orthorhombic Mo$_{3}$Rh$_{4}$Ir in #35; DFT-PBEsol; density of states within about 0.2 eV of the Fermi level 0.947 states/eV per atom; shear modulus (Hill average) 138.6 GPa; Young's modulus (Hill average) 360.4 GPa; Poisson's ratio (Hill average) 0.300; longitudinal speed of sound in a polycrystal 6.109 km/s; transverse speed of sound in a polycrystal 3.264 km/s
orthorhombic Li$_{4}$FeP$_{2}$ in #71; DFT-PBEsol; lowest optical phonon at the zone centre (negative if imaginary) 108.6 cm⁻¹
monoclinic CdHgS$_{2}$ in #11; r2SCAN+rVV10; hole mass (harmonic mean over directions) 0.320 m_e
orthorhombic MgCdSe$_{2}$ in #38; DFT (LDA); calculated smallest direct gap 1.153 eV
hexagonal YCuPb in #194; r2SCAN+rVV10; volume 22.3 Å³/atom
Mo3W3Si2 in R32, +2% biaxial strain in the (0001) plane; hybrid DFT (HSE06); volume 14.9 Å³/atom
RbScS2 in P63/mmc; DFT-PBEsol; hole mass (harmonic mean over directions) 0.562 m_e
Ti3Ni5Al2 in P4/mmm; SevenNet-0 (machine-learned potential); bulk modulus 153 GPa
tetragonal BeCu$_{2}$GeSe$_{4}$ in #121; DFT (LDA) (remark: doubtful: it includes the strain energy of another functional's geometry); formation energy -0.34 eV/atom
trigonal WMo$_{5}$ in #164; HSE12s; calculated band gap 0.00 eV
Pb2FeMoO6 in #225; mBEEF; density of states within about 0.2 eV of the Fermi level 0.197 states/eV per atom; spin polarisation near the Fermi level -100 %; largest spin moment on one atom 3.946 μB
C2F6Hg2O6S2 in P-1; mBJ (remark: doubtful); hole mass (harmonic mean over directions) 5.804 m_e
orthorhombic LaAuZn in #62, in the CaAuZn lattice; HSE12s+SOC; calculated band gap 0.00 eV
TaTe3Se in Ama2; SevenNet-l3i5 (machine-learned potential); shear modulus (Hill average) 9.73 GPa; Young's modulus (Hill average) 25.41 GPa; Poisson's ratio (Hill average) 0.306; longitudinal speed of sound in a polycrystal 2.194 km/s; transverse speed of sound in a polycrystal 1.160 km/s; elastic Debye temperature 124.9 K
LaYSbBi in R3m, -1% uniaxial strain along [11-20]; HISS+SOC; calculated band gap 0.00 eV
tetragonal CuBeSe$_{2}$ in #122; DFT (r2SCAN); lattice constant a 5.362 Å; lattice constant c 10.41 Å; density 5.114 g/cm³; mean distance to the nearest neighbour 2.267 Å; shortest distance from Cu to its first shell of neighbours 2.371 Å; longest distance from Cu to its first shell of neighbours 2.371 Å
orthorhombic Zr$_{2}$NiPt in #26; DFT-PBEsol; volume 17.5 Å³/atom
monoclinic C$_{7}$H$_{11}$NO$_{4}$ in #4, under an applied pressure of 2 GPa; r2SCAN+D3(BJ) (remark: doubtful); electron effective mass 3.92 m_e
ZrRh6Al in P4/mmm; SevenNet-0 (machine-learned potential); formation energy -0.62 eV/atom
monoclinic Ag$_{2}$NiAu$_{9}$ in #12; EAM (force field); shear modulus (Hill average) 33.29 GPa; Young's modulus (Hill average) 93.40 GPa; Poisson's ratio (Hill average) 0.403; longitudinal speed of sound in a polycrystal 3.441 km/s; transverse speed of sound in a polycrystal 1.389 km/s; elastic Debye temperature 184.3 K
tetragonal CClN in #107, under an applied pressure of 3 GPa; HSE06+D3; calculated smallest direct gap 6.236 eV
ScPtCuIn in F-43m; DFT-PBEsol; density of states within about 0.2 eV of the Fermi level 0.524 states/eV per atom; mean Fermi velocity 5.570 10⁵ m/s
orthorhombic Hf$_{4}$Co in #72; DFT-PBEsol; formation energy -0.13 eV/atom
PbI$_{2}$, sheet; WC; ionization potential 6.31 eV